Relaxed structures from a DFT study of interstitial Mn at the perfect 60° dislocation in Si (Fd-3m)

They can include metastable forms and reference structures, such as a clean host or a free molecule. Learned potentials proposed many of the starting structures, and made any amorphous part.

The defect in the dipole's cell (MnSi576, charge +2, net moment 3.9 μB), relaxed in r2SCAN:
577
Lattice="18.2425 -18.9558 -1.0481 21.6862 18.9558 0.6063 0 0 15.3992" pbc="T T T"
Si 23.806 -0.368 -0.193
Si 25.953 0.45 -0.195
Si 17.619 -2.758 -0.064
Si 19.82 -16.201 0.008
Si 22.105 -15.404 0.021
Si 15.469 -3.597 0.003
Si 22.065 -3.566 -0.035
Si 24.241 -2.697 -0.015
Si 15.481 -15.43 0.062
Si 15.634 -13.08 0.133
Si 22.268 -13.035 0.071
Si 17.84 -12.25 0.086
Si 24.544 -12.28 0.112
Si 17.885 -9.891 0.105
Si 24.575 -9.884 0.109
Si 20.097 -9.087 0.081
Si 13.496 -6.834 0.143
Si 20.036 -6.724 0.05
Si 26.836 -6.735 0.138
Si 15.638 -5.949 0.083
Si 22.246 -5.925 0.053
Mn 26.808 -4.207 0.065
Si 11.297 -3.175 0.14
Si 29.183 -3.245 0.135
Si 13.537 -9.152 0.172
Si 26.85 -9.149 0.168
Si 29.104 -5.747 0.183
Si 11.338 -9.884 0.341
Si 10.891 -0.927 0.329
Si 31.622 -2.617 0.354
Si 32.242 -0.299 0.444
Si 9.128 -6.141 0.479
Si 38.796 -0.425 0.51
Si 34.518 0.405 0.513
Si 6.914 -6.784 0.604
Si 9.144 -3.856 0.59
Si 34.949 2.739 0.725
Si 4.995 -2.744 0.756
Si 30.789 3.837 0.891
Si 33.021 6.767 0.876
Si 5.436 -0.409 0.968
Si 7.71 0.312 1.037
Si 1.146 0.412 0.972
Si 30.806 6.123 1
Si 29.043 0.904 1.148
Si 8.399 2.621 1.133
Si 28.597 9.867 1.139
Si 28.635 3.154 1.337
Si 10.841 3.288 1.342
Si 10.843 5.741 1.297
Si 26.438 6.817 1.336
Si 13.092 9.058 1.315
Si 26.398 9.136 1.308
Si 24.305 13.069 1.348
Si 17.677 5.913 1.433
Si 24.295 5.937 1.395
Si 13.095 6.633 1.36
Si 19.888 6.71 1.431
Si 19.838 9.073 1.401
Si 15.347 9.859 1.374
Si 22.049 9.878 1.376
Si 22.099 12.237 1.395
Si 15.396 12.253 1.372
Si 17.67 13.019 1.412
Si 24.463 15.42 1.42
Si 15.62 2.727 1.495
Si 22.304 2.756 1.541
Si 17.829 3.548 1.515
Si 24.458 3.584 1.474
Si 17.839 15.386 1.461
Si 20.123 16.188 1.474
Si 13.973 -0.455 1.672
Si 20.53 -0.408 1.725
Si 27.171 -0.293 1.749
Si 16.111 0.391 1.662
Si 22.704 0.415 1.732
Si 18.755 -15.4 1.944
Si 18.741 -3.567 1.881
Si 14.372 -2.804 1.922
Si 20.923 -2.756 1.872
Si 16.519 -16.237 1.967
Si 18.926 -13.039 2.001
Si 21.166 -12.239 1.997
Si 21.214 -9.87 2.007
Si 16.792 -9.098 2.035
Si 23.453 -9.082 2.028
Si 16.732 -6.745 2.01
Si 23.407 -6.701 1.985
Si 18.915 -5.927 1.968
Si 25.652 -5.908 2.049
Si 12.36 -3.907 2.045
Si 25.481 -3.48 1.963
Si 27.817 -2.6 2.014
Si 14.573 -12.263 2.065
Si 14.608 -9.926 2.094
Si 27.984 -9.936 2.128
Si 30.228 -6.622 2.143
Si 12.434 -6.189 2.12
Si 32.523 -5.887 2.243
Si 10.235 -9.163 2.303
Si 32.66 -3.504 2.3
Si 35.003 -2.761 2.348
Si 31.165 0.708 2.269
Si 10.229 -6.863 2.366
Si 35.504 -0.429 2.437
Si 8.128 -2.948 2.548
Si 37.773 0.381 2.453
Si 5.867 -5.962 2.551
Si 5.942 -3.637 2.652
Si 33.951 3.613 2.666
Si 10.846 -0.894 2.774
Si 31.746 2.934 2.759
Si 34.052 5.943 2.773
Si 2.191 -0.397 2.898
Si 4.478 0.406 2.936
Si 8.568 -0.666 2.959
Si 4.951 2.743 2.995
Si 29.715 6.827 2.974
Si 29.697 9.129 3.036
Si 7.298 3.463 3.06
Si 7.418 5.854 3.096
Si 27.55 6.047 3.242
Si 9.709 6.587 3.2
Si 11.967 9.898 3.221
Si 25.31 9.935 3.226
Si 12.148 2.625 3.322
Si 14.287 5.877 3.307
Si 16.521 6.691 3.345
Si 23.191 6.728 3.319
Si 16.485 9.07 3.309
Si 23.138 9.082 3.295
Si 18.723 9.858 3.325
Si 18.777 12.227 3.335
Si 25.347 12.262 3.26
Si 21.017 13.029 3.33
Si 25.559 2.797 3.416
Si 14.395 3.495 3.384
Si 21.173 3.561 3.448
Si 27.647 3.721 3.369
Si 21.006 5.919 3.363
Si 21.195 15.389 3.389
Si 23.438 16.221 3.372
Si 12.689 0.308 3.501
Si 18.99 2.75 3.462
Si 17.217 -0.421 3.629
Si 19.381 0.403 3.623
Si 23.92 -0.376 3.676
Si 26.092 0.488 3.685
Si 15.479 -3.601 3.85
Si 22.096 -3.557 3.812
Si 17.626 -2.764 3.795
Si 19.82 -16.197 3.859
Si 15.463 -15.433 3.898
Si 22.102 -15.396 3.87
Si 22.269 -13.03 3.92
Si 17.838 -12.253 3.934
Si 20.098 -9.086 3.93
Si 20.045 -6.72 3.896
Si 15.637 -5.956 3.94
Si 22.26 -5.923 3.901
Si 11.22 -2.995 3.853
Si 24.307 -2.723 3.875
Si 15.627 -13.078 3.971
Si 24.543 -12.269 3.96
Si 17.885 -9.891 3.953
Si 24.591 -9.877 3.96
Si 26.849 -9.086 4.024
Si 13.509 -6.873 4.048
Si 26.853 -6.664 3.984
Si 29.096 -5.772 4.041
Si 29.095 -3.331 3.99
Si 13.541 -9.183 4.051
Si 11.336 -9.906 4.197
Si 31.515 -2.641 4.194
Si 32.063 -0.305 4.207
Si 9.138 -6.095 4.317
Si 34.406 0.408 4.324
Si 6.924 -6.757 4.446
Si 9.137 -3.797 4.415
Si 38.808 -0.43 4.366
Si 5.019 -2.746 4.623
Si 34.92 2.733 4.559
Si 33.013 6.742 4.734
Si 1.135 0.418 4.816
Si 30.799 3.783 4.767
Si 5.537 -0.421 4.859
Si 30.799 6.081 4.862
Si 7.879 0.291 4.975
Si 8.432 2.627 4.995
Si 28.6 9.891 4.983
Si 26.426 6.857 5.131
Si 26.395 9.168 5.128
Si 10.856 3.296 5.201
Si 10.849 5.744 5.154
Si 24.297 5.942 5.239
Si 13.098 6.635 5.211
Si 13.092 9.059 5.169
Si 15.347 9.857 5.226
Si 22.05 9.878 5.227
Si 15.396 12.249 5.225
Si 22.101 12.239 5.247
Si 24.311 13.065 5.209
Si 15.609 2.727 5.343
Si 28.715 2.981 5.325
Si 24.45 3.587 5.329
Si 17.673 5.909 5.285
Si 19.886 6.707 5.284
Si 19.838 9.073 5.252
Si 17.669 13.014 5.261
Si 17.844 15.379 5.316
Si 24.478 15.419 5.283
Si 20.124 16.184 5.323
Si 22.301 2.756 5.384
Si 17.825 3.542 5.366
Si 13.84 -0.5 5.496
Si 16.007 0.379 5.497
Si 22.71 0.413 5.55
Si 20.547 -0.412 5.555
Si 18.755 -3.571 5.731
Si 20.939 -2.758 5.72
Si 27.249 -0.32 5.677
Si 16.503 -16.234 5.81
Si 18.747 -15.403 5.792
Si 21.162 -12.242 5.848
Si 23.414 -6.709 5.838
Si 18.927 -5.929 5.817
Si 12.287 -3.738 5.809
Si 25.551 -3.517 5.805
Si 14.373 -2.808 5.76
Si 18.922 -13.042 5.851
Si 14.591 -12.276 5.92
Si 21.213 -9.874 5.857
Si 16.799 -9.096 5.885
Si 23.453 -9.088 5.875
Si 16.743 -6.741 5.86
Si 12.386 -6.062 5.936
Si 25.65 -5.898 5.88
Si 27.792 -2.638 5.858
Si 14.627 -9.95 5.954
Si 27.979 -9.924 5.966
Si 30.237 -6.621 5.991
Si 10.239 -9.145 6.143
Si 32.523 -5.874 6.09
Si 32.647 -3.484 6.125
Si 10.22 -6.843 6.206
Si 34.992 -2.757 6.188
Si 35.464 -0.42 6.246
Si 31.37 0.652 6.222
Si 37.751 0.384 6.284
Si 5.884 -5.957 6.407
Si 8.188 -2.948 6.421
Si 29.093 0.881 6.404
Si 5.986 -3.628 6.516
Si 33.997 3.623 6.53
Si 31.81 2.935 6.632
Si 34.071 5.948 6.629
Si 2.171 -0.393 6.729
Si 4.439 0.418 6.746
Si 4.951 2.749 6.836
Si 29.707 6.848 6.813
Si 8.769 -0.723 6.916
Si 7.298 3.48 6.901
Si 7.418 5.866 6.94
Si 29.7 9.148 6.877
Si 9.708 6.601 7.049
Si 27.574 3.893 7.133
Si 27.501 6.175 7.059
Si 23.143 9.085 7.145
Si 11.966 9.902 7.074
Si 25.327 9.911 7.085
Si 25.364 12.248 7.116
Si 12.15 2.595 7.181
Si 14.391 3.485 7.237
Si 14.283 5.87 7.159
Si 21.014 5.917 7.213
Si 16.517 6.686 7.196
Si 23.2 6.731 7.168
Si 16.482 9.066 7.159
Si 18.719 9.857 7.175
Si 18.773 12.224 7.185
Si 21.012 13.026 7.179
Si 21.188 15.386 7.239
Si 23.424 16.225 7.214
Si 18.994 2.749 7.311
Si 25.561 2.793 7.255
Si 21.179 3.556 7.299
Si 17.216 -0.416 7.444
Si 12.751 0.282 7.424
Si 23.822 -0.4 7.514
Si 19.394 0.402 7.451
Si 25.962 0.443 7.504
Si 17.623 -2.758 7.635
Si 19.82 -16.201 7.708
Si 22.106 -15.403 7.721
Si 20.045 -6.723 7.749
Si 22.257 -5.926 7.749
Si 15.472 -3.596 7.702
Si 22.103 -3.562 7.664
Si 24.311 -2.737 7.683
Si 15.478 -15.434 7.761
Si 15.633 -13.082 7.832
Si 22.271 -13.034 7.77
Si 17.839 -12.251 7.786
Si 24.546 -12.272 7.812
Si 17.887 -9.891 7.805
Si 24.593 -9.877 7.809
Si 20.098 -9.087 7.78
Si 13.497 -6.833 7.843
Si 26.848 -6.655 7.825
Si 15.64 -5.949 7.783
Si 29.106 -3.306 7.84
Si 11.296 -3.175 7.839
Si 13.538 -9.151 7.871
Si 26.85 -9.08 7.869
Si 29.099 -5.759 7.886
Si 11.339 -9.882 8.041
Si 31.546 -2.634 8.049
Si 10.891 -0.927 8.029
Si 32.231 -0.325 8.143
Si 9.128 -6.14 8.179
Si 38.796 -0.425 8.21
Si 34.505 0.397 8.213
Si 6.914 -6.784 8.304
Si 9.143 -3.856 8.29
Si 34.945 2.732 8.425
Si 4.995 -2.744 8.456
Si 30.792 3.842 8.59
Si 33.023 6.769 8.575
Si 5.436 -0.409 8.668
Si 7.709 0.313 8.737
Si 1.145 0.412 8.671
Si 30.808 6.126 8.7
Si 29.047 0.915 8.849
Si 8.399 2.622 8.833
Si 28.597 9.867 8.839
Si 28.638 3.162 9.038
Si 10.841 3.29 9.042
Si 10.842 5.743 8.998
Si 26.438 6.819 9.035
Si 13.091 9.057 9.016
Si 26.398 9.137 9.008
Si 24.305 13.069 9.048
Si 17.677 5.913 9.132
Si 24.295 5.938 9.094
Si 13.095 6.633 9.06
Si 19.888 6.711 9.129
Si 19.838 9.074 9.099
Si 15.346 9.859 9.074
Si 22.049 9.878 9.075
Si 22.099 12.237 9.094
Si 15.396 12.253 9.071
Si 17.669 13.019 9.111
Si 24.463 15.42 9.12
Si 15.62 2.728 9.194
Si 22.307 2.752 9.239
Si 17.829 3.547 9.213
Si 24.459 3.585 9.171
Si 17.838 15.387 9.16
Si 20.123 16.188 9.173
Si 13.973 -0.454 9.371
Si 20.533 -0.41 9.424
Si 16.111 0.391 9.36
Si 22.709 0.409 9.425
Si 27.185 -0.292 9.453
Si 18.754 -15.4 9.643
Si 18.749 -3.568 9.577
Si 25.556 -3.502 9.631
Si 14.372 -2.804 9.62
Si 20.934 -2.757 9.562
Si 16.518 -16.238 9.666
Si 18.927 -13.039 9.701
Si 21.165 -12.239 9.695
Si 21.217 -9.871 9.705
Si 16.793 -9.098 9.734
Si 23.455 -9.082 9.721
Si 16.735 -6.744 9.709
Si 23.418 -6.702 9.685
Si 18.92 -5.928 9.665
Si 25.653 -5.886 9.723
Si 12.36 -3.907 9.744
Si 27.792 -2.603 9.7
Si 14.573 -12.263 9.764
Si 14.609 -9.926 9.793
Si 27.976 -9.922 9.811
Si 30.236 -6.623 9.832
Si 12.434 -6.188 9.819
Si 32.525 -5.882 9.942
Si 10.236 -9.163 10.003
Si 32.65 -3.497 9.977
Si 34.994 -2.762 10.044
Si 31.169 0.71 9.962
Si 10.229 -6.863 10.066
Si 35.503 -0.431 10.134
Si 8.128 -2.948 10.248
Si 37.771 0.38 10.152
Si 5.866 -5.962 10.251
Si 5.942 -3.636 10.352
Si 33.952 3.614 10.365
Si 10.846 -0.894 10.473
Si 31.749 2.934 10.458
Si 34.053 5.943 10.473
Si 2.191 -0.397 10.597
Si 4.478 0.406 10.635
Si 8.568 -0.665 10.658
Si 4.952 2.744 10.694
Si 29.715 6.828 10.673
Si 29.697 9.13 10.736
Si 7.298 3.466 10.76
Si 7.419 5.857 10.793
Si 27.549 6.05 10.942
Si 9.708 6.598 10.899
Si 11.965 9.9 10.921
Si 25.309 9.936 10.926
Si 12.149 2.625 11.021
Si 14.287 5.878 11.006
Si 16.521 6.691 11.044
Si 23.19 6.729 11.017
Si 16.485 9.07 11.008
Si 23.137 9.083 10.994
Si 18.723 9.859 11.024
Si 18.776 12.227 11.034
Si 25.346 12.262 10.96
Si 21.017 13.029 11.029
Si 25.556 2.801 11.115
Si 14.395 3.495 11.084
Si 21.172 3.564 11.142
Si 27.645 3.725 11.068
Si 21.005 5.921 11.061
Si 21.196 15.389 11.088
Si 23.438 16.221 11.071
Si 12.69 0.308 11.201
Si 18.989 2.75 11.16
Si 17.216 -0.421 11.327
Si 19.38 0.403 11.32
Si 23.918 -0.373 11.376
Si 26.089 0.493 11.375
Si 15.479 -3.601 11.546
Si 22.091 -3.557 11.514
Si 17.626 -2.764 11.489
Si 24.301 -2.726 11.492
Si 19.82 -16.196 11.558
Si 15.463 -15.433 11.597
Si 22.102 -15.394 11.569
Si 22.27 -13.028 11.619
Si 17.838 -12.253 11.633
Si 20.098 -9.086 11.627
Si 20.045 -6.721 11.596
Si 15.637 -5.956 11.638
Si 22.26 -5.922 11.593
Si 11.22 -2.995 11.552
Si 15.627 -13.078 11.67
Si 24.544 -12.267 11.658
Si 17.885 -9.891 11.653
Si 24.591 -9.873 11.655
Si 26.846 -9.075 11.715
Si 13.509 -6.874 11.747
Si 26.852 -6.647 11.67
Si 29.099 -5.763 11.727
Si 29.103 -3.321 11.675
Si 13.541 -9.184 11.75
Si 11.335 -9.907 11.896
Si 31.519 -2.638 11.882
Si 32.063 -0.302 11.902
Si 9.137 -6.095 12.017
Si 34.406 0.409 12.021
Si 6.924 -6.757 12.146
Si 9.137 -3.797 12.114
Si 38.809 -0.43 12.064
Si 5.019 -2.746 12.322
Si 34.921 2.734 12.258
Si 33.011 6.74 12.433
Si 1.135 0.418 12.515
Si 30.796 3.78 12.464
Si 5.537 -0.421 12.558
Si 30.797 6.078 12.562
Si 7.88 0.292 12.675
Si 8.433 2.627 12.693
Si 28.6 9.891 12.683
Si 10.85 5.745 12.848
Si 26.425 6.858 12.831
Si 26.394 9.169 12.828
Si 10.857 3.296 12.899
Si 24.295 5.946 12.939
Si 13.098 6.637 12.912
Si 13.092 9.062 12.865
Si 15.348 9.858 12.925
Si 22.05 9.878 12.926
Si 15.397 12.25 12.921
Si 22.1 12.239 12.947
Si 24.31 13.065 12.909
Si 15.609 2.727 13.042
Si 28.712 2.976 13.022
Si 24.446 3.592 13.026
Si 17.673 5.91 12.984
Si 19.886 6.708 12.983
Si 19.838 9.073 12.951
Si 17.67 13.015 12.962
Si 17.844 15.38 13.008
Si 24.478 15.419 12.983
Si 20.124 16.184 13.021
Si 22.295 2.765 13.079
Si 17.825 3.542 13.064
Si 13.84 -0.5 13.195
Si 16.007 0.379 13.196
Si 22.701 0.425 13.24
Si 20.542 -0.409 13.255
Si 18.745 -3.57 13.428
Si 20.926 -2.757 13.414
Si 27.228 -0.317 13.374
Si 16.505 -16.232 13.509
Si 18.748 -15.402 13.492
Si 21.163 -12.241 13.546
Si 23.4 -6.702 13.544
Si 18.924 -5.928 13.515
Si 12.287 -3.738 13.508
Si 25.474 -3.471 13.477
Si 14.374 -2.808 13.458
Si 27.818 -2.627 13.547
Si 18.922 -13.041 13.551
Si 14.59 -12.277 13.619
Si 21.211 -9.871 13.555
Si 27.986 -9.927 13.646
Si 16.797 -9.097 13.585
Si 23.452 -9.085 13.57
Si 16.741 -6.742 13.559
Si 12.385 -6.063 13.635
Si 25.645 -5.902 13.572
Si 14.625 -9.951 13.653
Si 30.232 -6.61 13.677
Si 10.239 -9.145 13.843
Si 32.525 -5.875 13.79
Si 32.658 -3.486 13.807
Si 10.22 -6.843 13.905
Si 35.001 -2.755 13.886
Si 35.466 -0.417 13.943
Si 31.366 0.652 13.917
Si 37.754 0.385 13.983
Si 5.884 -5.957 14.107
Si 8.189 -2.948 14.121
Si 29.086 0.872 14.101
Si 5.986 -3.628 14.215
Si 33.995 3.621 14.229
Si 31.807 2.934 14.331
Si 34.069 5.947 14.328
Si 2.171 -0.393 14.428
Si 4.439 0.418 14.445
Si 4.95 2.749 14.535
Si 29.706 6.847 14.513
Si 8.77 -0.723 14.615
Si 7.298 3.479 14.6
Si 7.417 5.866 14.636
Si 29.7 9.147 14.576
Si 9.709 6.596 14.744
Si 27.574 3.889 14.831
Si 27.502 6.172 14.758
Si 23.143 9.085 14.845
Si 11.968 9.907 14.773
Si 25.327 9.912 14.786
Si 25.364 12.249 14.816
Si 12.151 2.595 14.88
Si 14.392 3.485 14.937
Si 14.283 5.87 14.858
Si 21.013 5.919 14.913
Si 16.518 6.686 14.895
Si 23.199 6.732 14.869
Si 16.483 9.066 14.858
Si 18.72 9.856 14.875
Si 18.774 12.224 14.885
Si 21.012 13.026 14.88
Si 21.187 15.386 14.937
Si 23.423 16.225 14.914
Si 18.992 2.751 15.01
Si 25.557 2.799 14.952
Si 21.177 3.559 14.998
Si 17.214 -0.416 15.144
Si 12.752 0.281 15.124
Si 19.391 0.404 15.151
